{"compound": "Pt2Cu", "space_group": "#156", "system": "Pt(Cu)⁰ (next to 3 Cu and 9 Pt), 36-atom cell, Pt-rich", "method": "hybrid DFT (HSE06)", "remark": "doubtful: it includes the strain energy of another functional's geometry", "formation energy [eV]": -0.17}
{"compound": "ordered SnS1.5Se0.5", "system": "Bi(Se) in a sheet, 1 in 6", "method": "DFT (r2SCAN)", "total spin moment per cell [Bohr magnetons]": 1, "max. atomic spin moment ms [Bohr magnetons]": 0.304}
{"compound": "FePtCuNi2", "space_group": "#6", "method": "DFT (PBEsol)", "theoretical density [g/cm³]": 11.97, "mean distance to the closest neighbouring atom [Å]": 2.481, "lattice parameter along the a axis [Å]": 4.499, "lattice parameter b [Å]": 2.595, "c-axis lattice parameter [Å]": 10.37, "conventional unit-cell parameter β [degrees]": 98.39}
{"compound": "IrF3 (11-20) surface", "space_group": "#167", "system": "9.9 Å film", "method": "hybrid DFT (HSE06)", "computed energy gap [eV]": 2.15}
{"compound": "SrMgSn (010) surface", "space_group": "#62", "system": "7.3 Å film", "method": "DFT (r2SCAN)", "ionization potential [eV]": 3.59}
{"compound": "BaCa2LaNi", "space_group": "#123", "method": "vdW-DF2", "D(E) averaged from about 0.4 eV below to about 0.4 eV above EF [states/eV per atom]": 1.040}
{"compound": "Ba2MgAu4Zn3", "space_group": "P-4m2", "system": "neutral Zn vacancy (4-fold site), 30-atom cell, from the pure elements", "method": "DFT (PBEsol)", "formation energy [eV]": 0.90}
{"compound": "YSbS3 (010) surface", "space_group": "#11", "system": "12.2 Å film", "method": "HISS", "computed Eg^dir [eV]": 2.526}
{"compound": "CaAsP", "space_group": "Pm", "method": "optB88-vdW", "remark": "doubtful: the cells may differ in a second way, such as a distortion that only some of them made, so their differences needn't come from the stated change", "enthalpy of mixing ΔH_mix from the P21/m end members CaAs2 and CaP2 [meV/atom]": 20.11}
{"compound": "SrMg2PtGa", "system": "(100)-oriented film, about 9 Å thick", "method": "TM", "work function φ [eV]": 3.42}
{"compound": "Al2CO", "space_group": "#122", "system": "S(O), 1 in 8", "method": "DFT (r2SCAN)", "computed widest DOS gap near the Fermi level EF [eV]": 1.717, "computed HOMO-LUMO gap [eV]": 1.717}
{"compound": "SnTe2", "space_group": "#137", "method": "vdW-DF3-opt2", "remark": "doubtful: it relaxed to a cell whose proportions differ from the given one's by over 8%", "D(E) averaged from about 0.4 eV below to about 0.4 eV above EF [states/eV per atom]": 0.358}
{"compound": "La4Pd3Rh", "space_group": "#8", "method": "DFT (r2SCAN)", "average volume per atom [A^3/atom]": 25.0}
{"compound": "NiIn6Bi2 (10-10) surface", "space_group": "#189", "system": "13.8 Å film", "method": "r2SCAN+rVV10", "surface energy [J/m²]": 0.50}
{"compound": "Ga4Al2N5P", "space_group": "#8", "system": "V(Ga)⁰ (site 1 of 4), 36-atom cell, from the pure elements", "method": "hybrid DFT (HSE06)", "remark": "doubtful: it includes the strain energy of another functional's geometry", "formation energy [eV]": 6.27}
{"compound": "Rh4CoNi5 (100) surface", "space_group": "#12", "system": "19.1 Å film", "method": "DFT (r2SCAN)", "work function φ [eV]": 4.49}
{"compound": "SrAg2SnS3Se", "space_group": "#1", "system": "vanadium at the Sn position, 1 in 4", "method": "hybrid DFT (HSE06)", "substitutional energy [eV]": -1.18}
{"compound": "fluorite-type NiSi2", "system": "Cr(Ni), 1 in 16", "method": "hybrid DFT (HSE06)", "remark": "doubtful", "D(E) averaged from about 0.4 eV below to about 0.4 eV above EF [states/eV per atom]": 0.204}
{"compound": "YAgSSe", "space_group": "P21", "method": "hybrid DFT (HSE06)", "enthalpy of formation [eV per atom]": -1.49}
{"compound": "Hf3SnS8", "space_group": "P2/m", "method": "r2SCAN+D3(BJ)", "average interlayer distance d [Å]": 5.909}
{"compound": "Mn3N", "system": "(11-20)-oriented film, about 8 Å thick, with Fe for the outermost Mn", "method": "DFT (PBEsol)", "net spin moment [μB/atom]": 0.51}
{"compound": "MgS", "space_group": "#136", "method": "hybrid DFT (HSE06)", "lattice parameter along the a axis [Å]": 6.828, "c-axis lattice parameter [Å]": 4.054}
{"compound": "PtCu2Al2", "space_group": "#156", "method": "DFT (r2SCAN)", "lattice parameter along the a axis [Å]": 4.066, "c-axis lattice parameter [Å]": 5.120}
{"compound": "KClF2 (11-20) surface", "space_group": "#166", "system": "10.8 Å film", "method": "hybrid DFT (HSE06)", "computed energy gap [eV]": 5.19}